Calculated properties

HgAg2GeSe2Te2 [Fmm2, #42] was studied in HSE06 (remark: doubtful: the gap is so narrow that the bands may be inverted), where its hole mass (harmonic mean over directions) equals 0.121 m_e.

Within r²SCAN+rVV10, InSbSe [Pm] is found to have a hole mass (harmonic mean over directions) of 0.864 m_e.

Within LAK, PbSnLi4S4Se2 [Cm, #8] is found to have a hole mass (harmonic mean over directions) of 0.841 m_e and an energy of mixing from Li2SnS2Se and Li2PbS2Se in the Cmc21 structure of -0.194 meV/atom.

GaInAl2Te2Se2 [Pm, #6] was studied in rev-vdW-DF2, where its hole mass (harmonic mean over directions) equals 0.193 m_e and its energy of mixing from In3GaTe2Se2 and Al3GaTe2Se2 in the R3m structure equals -9.161 meV/atom.

SnInYBr6 [P312, #149] was studied in SOGGA, where its hole mass (harmonic mean over directions) equals 1.310 m_e.

CaBa3Te2Se2 [Cmmm, #65] was studied in PBEsol, where its hole mass (harmonic mean over directions) equals 0.355 m_e and its energy of mixing from Ba3CaSe4 and Ba3CaTe4 in the Cmmm structure equals 50.10 meV/atom.

Within r²SCAN, Cd4ZnBeTe6 [Cm, #8] is found to have a hole mass (harmonic mean over directions) of 0.282 m_e and an energy of mixing from BeCd2Te3 and ZnCd2Te3 in the Cmc21 structure of 1.895 meV/atom.

Within r²SCAN, Y4N2Br5Cl [Cm] is found to have a hole mass (harmonic mean over directions) of 2.772 m_e and an energy of mixing from Y2NCl3 and Y2NBr3 in the C2/m structure of -2.504 meV/atom.

CoRaO6At [P312, #149] was studied in r²SCAN+rVV10, where its hole mass (harmonic mean over directions) equals 3.802 m_e.

RbKPtTe2 [Imm2] was studied in PBEsol (remark: doubtful), where its hole mass (harmonic mean over directions) equals 1.574 m_e.

Within rVV10, an atomically thin sheet of gray As (1 layer thick) is found to have a hole mass (harmonic mean over directions) of 0.140 m_e.

Zn2SeTe [I-42d, #122] was studied in r²SCAN, where its hole mass (harmonic mean over directions) equals 0.298 m_e.

Ga2Te2Se [Cc, #9] was studied in GLLB-SC, where its hole mass (harmonic mean over directions) equals 0.364 m_e.

Hf7Ti5N16 [Pm] was studied in LDA, where its hole mass (harmonic mean over directions) equals 0.754 m_e.

Al2SiSe [I-42d, #122] was studied in PBEsol, where its hole mass (harmonic mean over directions) equals 0.556 m_e, its shear modulus (Hill average) equals 31.13 GPa, its Young's modulus (Hill average) equals 80.25 GPa, its elastic constant C11 equals 89.63 GPa, its elastic constant C12 equals 51.66 GPa and its elastic constant C13 equals 48.03 GPa.

Within HISS, Cs2I3BrF2 [I4mm, #107] is found to have a hole mass (harmonic mean over directions) of 1.541 m_e.

Within r²SCAN, Cs3SbTe3 [R3m, #160] is found to have a hole mass (harmonic mean over directions) of 1.195 m_e.

Within r²SCAN, an atomically thin sheet of SnGeO3 [P2_1/c, #14] (1 layer thick) is found to have a hole mass (harmonic mean over directions) of 0.989 m_e.

Within PBEsol, Zn2Cs2STe2 [C2/m, #12] is found to have a hole mass (harmonic mean over directions) of 0.500 m_e, a shear modulus (Hill average) of 12.05 GPa, a Young's modulus (Hill average) of 30.30 GPa, a Poisson's ratio (Hill average) of 0.258 and a longitudinal speed of sound in a polycrystal of 2.733 km/s.

MoWS2Se2 [Pmc2_1, #26] was studied in LDA, where its hole mass (harmonic mean over directions) equals 0.865 m_e.

InKSbH [R3m, #160] was studied in LDA (remark: doubtful), where its hole mass (harmonic mean over directions) equals 0.179 m_e.

An atomically thin sheet of AgSCO3F3 [R-3, #148] (1 layer thick) was studied in r²SCAN+D3(BJ), where its hole mass (harmonic mean over directions) equals 1.735 m_e.

YbLaH2O4 [Pm, #6] was studied in PBEsol (remark: doubtful), where its hole mass (harmonic mean over directions) equals 2.067 m_e.

Within vdW-DF-cx, Sn4RbCsBr10 [I422, #97] is found to have a hole mass (harmonic mean over directions) of 1.520 m_e and an energy of mixing from RbSn2Br5 and CsSn2Br5 in the I4/mcm structure of 0.639 meV/atom.